## HfIrPt2 in P4/mmm
DFT-r2SCAN results
volume: 15.8 Å³ per atom

## Er5Ni2In4 in Pbam
DFT-r2SCAN results
volume: 22.5 Å³ per atom